First-principles data

| Compound | Symmetry | Functional | Result | measured |
|---|---|---|---|---|
| Ag2WO4 | Pnnm | r2SCAN | crystallographic density D_x 8.12 g/cm^3 | Ag2WO4 (high-temperature, Pnn2): density 7.88 g/cm³ |
| NbRaO3 | Pm-3m | r2SCAN | ΔH_f -3.0 eV/atom | - |
| AlPt2Mg3 | Fd-3m | r2SCAN | Pt 5d PDOS at E_F (states/eV/Pt atom) 0.24; Al 3p PDOS at E_F (states/eV/Al atom) 0.60 | - |
| PdSrGeO5 | C2/c | r2SCAN | V/N 13 Å^3/atom | - |